First-principles data

* Sn3ZnO4 in Amm2, Ga substituting for Zn (site 1 of 2), 1 in 4: MACE-MPA-0+D3(BJ) (machine-learned potential) substitution energy -0.40 eV
* Si2Se, S substituting for Se in a sheet, 1 in 16: r²SCAN substitution energy -0.27 eV
* InNa$_3$Sb$_2$ in P2$_1$/c, substitutional Sn impurity at the Sb site (site 3 of 4), 1 in 16: N12 (remark: doubtful) substitution energy 0.90 eV
* TiHfB$_4$ in I$\bar{4}$m2, substitutional Nb impurity at the Ti site, 1 in 9: MS-PBEl (remark: doubtful: it includes the strain energy of another functional's geometry) substitution energy 0.52 eV
* Zn3Mo2O9 in P21/m, Cd substituting for Mo (site 2 of 2), 1 in 4: GGA-PBEsol substitution energy 11.59 eV
* Al$_3$Ga$_5$P$_5$As$_3$ in P1, substitutional Zn impurity at the Al site (next to 1 As, 1 Ga and 2 P), 1 in 6: vdW-DF3-opt1 (remark: doubtful: it includes the strain energy of another functional's geometry) substitution energy 0.87 eV
* Al$_2$Pd$_9$Ti in P4/mmm, substitutional Ag impurity at the Pd site (site 3 of 4), 1 in 36: r²SCAN substitution energy 0.37 eV
* In$_3$Ir in P4$_2$/mnm, substitutional Ge impurity at the In site (8-fold site), 1 in 24: r2SCAN+SOC (remark: doubtful: it includes the strain energy of another functional's geometry) substitution energy 0.93 eV
* Bi$_3$Ca$_5$O in Fmmm, substitutional As impurity at the Bi site (9-fold site), 1 in 12: r²SCAN substitution energy -0.67 eV
* PtCoFe$_9$Mn in P4mm, substitutional Ag impurity at the Fe site (site 2 of 6), 1 in 18: MACE-MPA-0 (machine-learned potential) substitution energy 1.52 eV
* Zn$_8$S$_5$Se$_3$ in Pmm2, substitutional Br impurity at the Se site (site 2 of 2), 1 in 6: GGA-PBEsol substitution energy 1.54 eV
* Ba$_2$F$_2$BrI in P4mm, substitutional S impurity at the Br site, 1 in 4: PBEsol+D3(BJ) (remark: doubtful: it includes the strain energy of another functional's geometry) substitution energy 3.10 eV
* pyrochlore iridate Ir$_2$Y$_2$O$_7$, substitutional In impurity at the Ir site, 1 in 8: rev-vdW-DF2 (remark: doubtful: it includes the strain energy of another functional's geometry) substitution energy -1.30 eV
* ordered inverse spinel TiZn$_2$O$_4$, substitutional Ga impurity at the Ti site, 1 in 4: r2SCAN+D3(BJ) substitution energy 5.56 eV
* 2H-ZnSe, substitutional Mo impurity at the Zn site, 1 in 18: HSE (remark: doubtful: it includes the strain energy of another functional's geometry) substitution energy 3.71 eV
* PtSnS$_3$Se in Cm, substitutional Sb impurity at the Se site (next to 3 Sn), 1 in 6: HSE06+D3(BJ) (remark: doubtful: it includes the strain energy of another functional's geometry) substitution energy 2.19 eV
* InGaZnO4 in R3m, Ir substituting for In, 1 in 7: r2SCAN+D3(BJ)-ATM (remark: doubtful: it includes the strain energy of another functional's geometry) substitution energy 3.24 eV
* MgLaAg2 in P63/mmc, Au substituting for Ag, 1 in 16: GGA-PBEsol substitution energy -0.99 eV
* BiPdS in P2$_1$3, substitutional Br impurity at the S site, 1 in 8: HSE substitution energy 0.17 eV
* ilmenite CdSnO3 in R-3, P substituting for Cd, 1 in 8: r²SCAN substitution energy 2.21 eV
* Pt$_4$S$_2$Se$_3$Te$_3$, substitutional Sb impurity at the Te site (site 1 of 3) in a sheet, 1 in 6: r2SCAN+D3(BJ)-ATM substitution energy 0.07 eV
* Al$_3$Ni$_5$ in Cmmm, substitutional Ag impurity at the Ni site (next to 6 Al and 7 Ni), 1 in 20: PET-OMat-S (machine-learned potential) substitution energy 1.49 eV
* MoW$_4$Ta in P2$_1$/m, substitutional Sc impurity at the Ta site, 1 in 4: r2SCAN+SOC (remark: doubtful: it includes the strain energy of another functional's geometry) substitution energy 1.08 eV
* ZrS in P4/nmm, W substituting for Zr, 1 in 16: PET-OMAD-S (machine-learned potential) substitution energy 3.67 eV